When As_i in chalcopyrite As2BeSn is calculated with r2SCAN with HSE06 band edges, the zero-phonon line for hole capture in charge state -1 is 0.67 eV, the lattice relaxation energy for hole capture by the -1 charge state is 0.23 eV, the E_em (radiative h⁺ capture, initial charge -1) is 0.45 eV and the full width at half maximum of the emission band at 300 K for hole capture at charge -1 is 0.26 eV.
We ran r2SCAN on Ag2F6Fe in C2/m, monoclinic and found that its magnetic polarization J is 0.38 T and its DOS spin polarization at E_F is 100 %.
When the (10-11) face of Ag2Ba in P6/mmm, hexagonal (top layer Ag, then Ba) is calculated with r2SCAN, the work function φ is 2.76 eV.
When the O_N–H_i pair in w-aluminum nitride is calculated with PBE0, the pairing energy ((O_N–H_i)^{+2} from O_N^{+1} + H_i^{+1}, positive if bound) is -0.60 eV and the pairing energy ((O_N–H_i)^{0} from O_N^{+1} + H_i^{-1}, positive if bound) is 0.99 eV.
We ran r2SCAN with HSE06 band edges on Cu_Be in zinc-blende beryllium selenide (remark: further charges may be stable) and found that its ZPL of the conduction-band-to-defect transition (initial charge state 0) is 1.84 eV, its relaxation energy for electron capture in charge state 0 is 0.21 eV, its avg. phonon energy (e⁻ capture at q = 0) is 61 meV, its lower bound on the Huang–Rhys factor S for electron capture in charge state 0 is 3.5, its classical barrier for electron capture by multiphonon emission at a center of charge 0 is 3.10 eV and its E_em (radiative e⁻ capture, initial charge 0) is 1.63 eV.
We ran HSE06 on the N_O–F_i pair in monoclinic hafnium oxide in P21/c, monoclinic (remark: N_O–F_i(0) can rearrange into a lower defect; N_O–F_i can rearrange into a lower defect) and found that its magnetic moment (q = 0) is 0 μ_B.
When Al_Ti in O3SnTi in P21/m, monoclinic is calculated with HSE06, the trap level E_t − E_v (-1/+1) is 0.67 eV and the trap depth E_c − E_t (-1/+1) is 2.41 eV.
When I6Na2Se in R-3, rhombohedral is calculated with r2SCAN+rVV10, the shortest Se–I bond length is 2.84 Å and the shortest Na–I bond length is 3.16 Å.
We ran HSE06 on I4Li2Mn in I-42m, tetragonal and found that its computed band gap of the monolayer is 4.63 eV.
We ran r2SCAN on the (010) face of ordered In0.5Ga1.5O3 in P-1, triclinic (top layer O, then InGaO3) and found that its perpendicular relaxation of the outermost oxygen atoms away from the slab's central plane is -0.08 Å.
When Au_K in Au3K3Sb2 in R-3m, rhombohedral (site 6c at 0 0 0.42, in the growth that favours it most) is calculated with r2SCAN+rVV10 with HSE06 band edges (remark: From another starting structure this defect rearranged the whole cell, so a lower form exists, its energies are upper limits, and its levels may be wrong), the defect formation energy of the +2 charge state for E_F at the valence band edge is 0.90 eV, the defect formation energy of the 0 charge state for E_F at the valence band edge is 0.84 eV, the defect formation energy of the -1 charge state for E_F at the valence band edge is 2.42 eV and the defect formation energy of the -2 charge state for E_F at the valence band edge is 3.76 eV.
When the (110) surface of Ho2NiSn6 in Cmmm (ending in Sn over Ho) is calculated with r2SCAN, the scalar surface stress ½ Tr f (positive if tensile) is 1.4 N/m.
When S vacancy in Ag2CdSiSe2S2 in C2 is calculated with HSE06, the trap level E_t − E_v (0/+2) is 0.44 eV, the trap depth E_c − E_t (0/+2) is 1.28 eV, the trap level E_t − E_v (-1/0) is 1.56 eV and the trap depth E_c − E_t (-1/0) is 0.15 eV.
We ran r2SCAN+rVV10 on a random mixed crystal of MgTe1−xSex (x = 0.5) in P63mc, hexagonal and found that its heat of mixing is 15.4 meV/atom, its mixing enthalpy interaction parameter is 0.123 eV per shared site, its volumetric mass density is 3.59 g/cm^3 and its relative volume deviation from Vegard's law is -0.3 %.
When Li on Hg's site in MgHg3S4 in P-43m is calculated with HSE06, the trap level E_t − E_v (-1/+1) is 0.47 eV and the trap depth E_c − E_t (-1/+1) is 0.90 eV.
When ScSe8Zr4 in R-3m, rhombohedral is calculated with r2SCAN, the ΔE_f is -1.66 eV/atom.